First-principles data

| Crystal | Symmetry | Case | Method | Remark | Result |
|---|---|---|---|---|---|
| tetragonal Fe<sub>3</sub>Ir<sub>4</sub>Co | I4/mmm | - | optB88-vdW | - | D(E) averaged from about 0.4 eV below to about 0.4 eV above E<sub>F</sub> 1.268 states/eV per atom; spin polarization near the Fermi level 1.06 %; maximum local spin moment 2.105 Bohr magnetons |
| orthorhombic Co<sub>6</sub>Mn<sub>5</sub>Ge | Immm | under uniaxial strain of +2% in the [001] direction, other dimensions fixed | PBEsol | - | D(E) averaged from about 0.4 eV below to about 0.4 eV above E<sub>F</sub> 0.672 states/eV per atom; spin polarization near the Fermi level 77.63 %; maximum local spin moment 2.820 Bohr magnetons; total energy per atom referenced to zero strain 5.391 meV/atom; longitudinal stress in uniaxial tension (+) or compression (−) 7.529 GPa |
| monoclinic PtV<sub>2</sub>Nb<sub>2</sub> | Pm | Pm site ordering, fraction of unlike pairs = 55% | revTPSS | - | D(E) averaged from about 0.4 eV below to about 0.4 eV above E<sub>F</sub> 1.144 states/eV per atom |
| trigonal V<sub>10</sub>Si<sub>6</sub>C | P-31m | with the lattice vectors of Mo<sub>10</sub>Si<sub>6</sub>C | SG4 | - | D(E) averaged from about 0.4 eV below to about 0.4 eV above E<sub>F</sub> 0.849 states/eV per atom |
| monoclinic TiWZr<sub>2</sub>Te<sub>8</sub> | C2/m | - | LDA | - | D(E) averaged from about 0.4 eV below to about 0.4 eV above E<sub>F</sub> 0.579 states/eV per atom |
| hexagonal Hf<sub>3</sub>C<sub>2</sub>Sb | P6<sub>3</sub>/mmc | ε<sub>biax</sub> = +1.5% in the (0001) plane, all other strains zero | BEEF-vdW | - | D(E) averaged from about 0.4 eV below to about 0.4 eV above E<sub>F</sub> 0.362 states/eV per atom; total energy per atom referenced to zero strain 8.317 meV/atom; average in-plane stress (tensile positive) 5.518 GPa |
| trigonal FeIrPt₆ | P3̄m1, trigonal | - | BEEF-vdW | - | D(E) averaged from about 0.4 eV below to about 0.4 eV above E<sub>F</sub> 1.321 states/eV per atom; spin polarization near the Fermi level -13.88 %; maximum local spin moment 3.244 Bohr magnetons |
| V11Cr | Cmmm | - | PBEsol | - | D(E) averaged from about 0.4 eV below to about 0.4 eV above E<sub>F</sub> 1.515 states/eV per atom |
| monoclinic AlPd<sub>3</sub>PtCo<sub>3</sub> | C2/c | - | HSE06 | - | D(E) averaged from about 0.4 eV below to about 0.4 eV above E<sub>F</sub> 0.289 states/eV per atom; spin polarization near the Fermi level -21.81 %; maximum local spin moment 2.337 Bohr magnetons |
| tetragonal BiAg<sub>8</sub>Ca<sub>2</sub>Sb | P-4m2 | - | LDA | - | D(E) averaged from about 0.4 eV below to about 0.4 eV above E<sub>F</sub> 0.340 states/eV per atom |
| monoclinic ordered Sc<sub>3</sub>Sn<sub>0.5</sub>Ge<sub>0.5</sub>O<sub>2</sub> | C2/m | - | HSE06 | - | D(E) averaged from about 0.4 eV below to about 0.4 eV above E<sub>F</sub> 0.361 states/eV per atom |
| FeB2 | P6/mmm | - | SOGGA11 | doubtful: it relaxed to a cell whose proportions differ from the given one's by over 8% | D(E) averaged from about 0.4 eV below to about 0.4 eV above E<sub>F</sub> 0.809 states/eV per atom; spin polarization near the Fermi level -16.57 %; maximum local spin moment 2.278 Bohr magnetons; MCA energy (positive for easy-axis anisotropy) 0.381 meV/atom; MAE density (easy axis if positive) 7.402 MJ/m³; orbital magnetic moment of the most magnetic element 0.013 Bohr magnetons |